Calculated properties

r2SCAN predicts that CrAg3Te4 in P-43m has a V/N of 33.6 Å³ per atom.
HSE06 predicts that Ta2W3 in I4/mmm has a c$_{33}$ of 441.2 GPa, a c$_{44}$ of 82.60 GPa, a ν (Hill average) of 0.338, an isotropic aggregate V$_{P}$ of 4.734 km/s, a polycrystalline shear wave velocity of 2.339 km/s and a Debye temperature (elastic) of 306.7 K. Measurements on Ta0.40W0.60 (alloy, A2 (bcc), Im-3m) find a Debye temperature of 317 K (calorimetric, low-temperature limit).
r2SCAN gives Ta$_{3}$Pd$_{2}$ in I4/mmm, #139 (-3% (100) biaxial strain) a V/N of 16.5 Å³ per atom.
PBEsol predicts that A15 Nb$_{3}$Al (-1.5% strain along [001], no Poisson relaxation) has a density of states N(E) averaged over approximately E$_{F}$ ± 0.2 eV of 1.444 states/eV per atom, a total energy per atom referenced to zero strain of 2.994 meV per atom and a uniaxial stress σ (positive in tension) of -3.953 GPa.
PET-OMat-S (machine-learned potential) gives TaAu5 in P4/mmm a Voigt–Reuss–Hill shear modulus of 21.07 GPa, a VRH Young's modulus of 60.25 GPa, a c$_{11}$ of 180.3 GPa, a c$_{12}$ of 121.5 GPa, a c$_{13}$ of 129.7 GPa and a c$_{33}$ of 162.7 GPa.
PBEsol predicts that B$_{7}$NSb$_{6}$ in I$\bar{4}$m2, #119 has a ΔH$_{f}$ of 0.56 eV atom⁻¹.
PBEsol gives Co$_{3}$Ni$_{5}$Si$_{4}$ in P3m1, #156 a V/N of 10.5 Å³ per atom.
r2SCAN predicts that SrCaTiO$_{4}$ in Cmcm, #63 has a V/N of 13.1 Å³ per atom.